Calculated properties

[optB88-vdW//rev-vdW-DF2] atomic Mo adsorbed on Mo(110) (remark: the same calculation in rev-vdW-DF2 missed its lab check): ΔE_form vs. Mo(s) = 1.03 eV
[binary-encounter-Bethe (BEB) theory on Hartree-Fock orbitals with an ωB97M-V threshold] gaseous Hf(EtCp)(NMe2)3, name: tris(dimethylamido)(ethylcyclopentadienyl)hafnium (remark: not checked against measurements; Hartree-Fock's electronic state may differ from DFT's): maximum total electron-impact ionization cross section = 43.3 Å², electron impact energy at maximum σ_ion = 75 eV
[detailed balance with unit sticking on rev-vdW-DF2] CH4 adsorbed on Al-terminated Al3Ti(110) (remark: this method missed its lab check on binding energies): lg(k_des/s⁻¹) at T = 200 °C = 11.5, lg(k_des/s⁻¹) at T = 300 °C = 11.6, lg(k_des/s⁻¹) at T = 400 °C = 11.6
[r²SCAN-D4//ωB97X-D3(BJ)] the gas-phase dissociation ZnMe(StBu) → ZnMe + StBu (remark: not checked against measurements): bond strength (BDE, 0 K) = 3.41 eV
[ωB97X-D3(BJ)] gaseous TiCp(OMe), name: (cyclopentadienyl)(methoxo)titanium: charge on the Ti atom from Hirshfeld population analysis (HPA) = 0.35 e, net Hirshfeld charge on the C₅H₅ ligand = -0.10 e, q_Hirshfeld(OMe) = -0.25 e, integrated spin density on the Ti atom (Hirshfeld partitioning) = 1.82, cyclopentadienyl ligand spin population from Hirshfeld analysis = 0.16, Hirshfeld spin population on the methoxy ligand = 0.02
[r2SCAN] indium gallium zinc oxide [P2/m, No. 10], P-on-O substitution (P_{O}), cations ordered, O site, first shell of 3 In + 1 Zn with mean distance 2.12 Å, m_tot = 0 μB at q = +7 and 1 μB at q = +6, metastable (not lowest-energy) state at q = +7 (remark: it has rearranged away from the named sites; one charge is never the lowest (negative U); an unsure charge correction; one charge would lose its carrier to a band): total mass-weighted distortion ΔQ (+7/+6) = 10.76 amu^½ Å, largest atomic displacement between the +7 and +6 charge states = 0.72 angstrom
[HSE06 on r²SCAN geometries] amorphous In-Zn-O with In:Zn = 1:3, Zn atom (bonded to 4 O; 3.46 Å from the defect) (the higher in coupling of 2 such) at an O vacancy holding one H (charge +1; as H on metal; the missing O was bonded to 2 In and 1 Zn; nearest metals Zn at 1.8 Å, In at 2.1 Å, Zn at 2.7 Å, In at 2.7 Å and Zn at 2.9 Å) (remark: such values missed their lab check; a learned potential made the glass; includes a lasting rearrangement of the glass): ⁶⁷Zn NQCC (C_Q) = 47.1 MHz
[r²SCAN+rVV10//rev-vdW-DF2] SiHOC(CH3)(CHC(CH3)(O))_ad → acac_ad + SiH_ad on NiSi2(111) (Si termination), acac: acetylacetonate (remark: not checked against measurements): reaction energy relative to isolated adsorbed species, without coadsorbate interactions = 0.80 eV
[one-shot HSE06 on r²SCAN+rVV10 orbitals and geometries] unsupported (011) nanosheet comprising 8 cationic layers of m-Hf0.5Zr0.5O2 (P21/c), Hf and Zr ordered on alternate planes, bare slab biaxially strained by -3% (remark: not checked against measurements; the k-mesh can miss a band edge): electron affinity χ referenced to the bulk CBM on the side with the higher vacuum level = 2.64 eV, electron affinity χ of the lower-E_vac face, referenced to the bulk conduction band minimum = 2.55 eV
[LAK on r²SCAN geometries] amorphous Ga-Zn oxide (Ga:Zn = 5:1), Ga atom (bonded to 4 O at 1.83 to 1.86 Å) (the higher in coupling of 2 such), defect-free, quenched sample 2 (remark: such values missed their lab check; a learned potential made the glass): ⁷¹Ga quadrupole coupling C_Q (eQV_zz/h) = 26.9 MHz
[HSE06] O vacancy in the interfacial region of orthorhombic Hf0.5Zr0.5O2(100) on amorphous SiO2, 5.9 Å into the orthorhombic Hf0.5Zr0.5O2 from interface 1, total charge +1, reaction: H in the O vacancy → the vacancy + H on a nearby anion (remark: one path at one site in one model; not checked against measurements): activation energy of the forward reaction = 2.81 eV, ETS − EFS = 0.08 eV, total-energy change from initial to final state = 2.73 eV
[r2SCAN] amorphous In-Ga-O with In:Ga = 1:1, In atom (with a share of the trapped electrons; neighbours O at 2.06, 2.11 and 2.17 Å; nearest metal In at 2.70 Å; 5.11 Å from the defect) at interstitial H (charge -1; as a hydroxyl; nearest metals In at 2.6 Å, In at 2.7 Å, Ga at 2.8 Å, In at 2.8 Å and In at 3.0 Å) (remark: a learned potential made the glass; the structure isn't a minimum in HSE06; metals trap two of the electrons, and in HSE06 such forms are almost never as stable as charge +1; includes a lasting rearrangement of the glass): defect-induced increase in the s-electron population of the atom's sphere = 0.14
[PBEsol on r²SCAN+rVV10 geometries] short-circuited MoN(0001)/GaN(0001)/MoN(0001) capacitor with a wurtzite film and Mo-terminated electrodes, 8 cation planes thick, NiAs-type MoN strained to fit the film, single domain (remark: not checked against measurements; an interface reacted; carriers spilled into the film in r2SCAN+rVV10, so barriers and fields reflect a pinned band edge, not the interface): internal electric field along the film normal (positive along the polarization) = 2.9 MV/cm
[CCSD(T)//ωB97X-D3(BJ)] ligand exchange between HfCl4 and SiH3N(CH3)2 to give Hf(N(CH3)2)Cl3 and SiH3Cl in the gas phase (remark: not checked against measurements): H(products) − H(reactants) at 298 K = 19.0 kJ mol⁻¹
[harmonic transition-state theory on RPBE//rev-vdW-DF2] reaction (Cp)* → CHCHCHCHCH* on Ni-terminated δ-Ni2Si(100) (axes b < a < c): lg(k_fwd/s⁻¹) at 200 °C = 0.4, lg(k_fwd/s⁻¹) at 300 °C = 2.4, lg(k_fwd/s⁻¹) at 400 °C = 3.9, base-10 logarithm of the reverse reaction rate constant in s⁻¹ at 300 °C = 11.2
[HSE06] Zr_Mo-V_Te defect pair in a free-standing 2H-MoTe2 monolayer (remark: such values missed their lab check): (+/0) level relative to the valence band maximum = 0.16 eV, (+/0) level's depth below the conduction band minimum = 1.41 eV, CTL (+1/0) w.r.t. vacuum = -5.05 eV, (0/−) level relative to the valence band maximum = 0.59 eV, (0/−) level's depth below the conduction band minimum = 0.98 eV, CTL (0/-1) w.r.t. vacuum = -4.63 eV